{"formula": "boron nitride", "sg": "F4̄3m, #216", "case": "point defect H_N, defects of charge +2 at 1 × 10²⁰ cm⁻³, no scattering by free electrons or holes", "xc": "r²SCAN + T-matrix and Boltzmann transport", "remark": "this method missed its lab check on dopants that give free carriers; the defect's scattering is probably a little low", "mean phonon-defect scattering rate from the force-constant change alone (3 THz) [ns⁻¹]": 0.68, "mean phonon-defect scattering rate from the force-constant change alone (4 THz) [ns⁻¹]": 3.4, "mean phonon-defect scattering rate from the force-constant change alone (6 THz) [ns⁻¹]": 430, "mean phonon-defect scattering rate from the force-constant change alone (8 THz) [ns⁻¹]": 22, "mean phonon-defect scattering rate from the force-constant change alone (12 THz) [ns⁻¹]": 75, "mean phonon-defect scattering rate from the force-constant change alone (16 THz) [ns⁻¹]": 130}
{"formula": "gas-phase dissociative ionization e⁻ + SiCl2(OMe2) → SiCl(OMe2)⁺ + Cl + 2 e⁻", "xc": "PBE0-D3(BJ)//ωB97X-D3(BJ)", "remark": "not checked against measurements", "thermochemical threshold energy at 0 K [eV]": 10.32}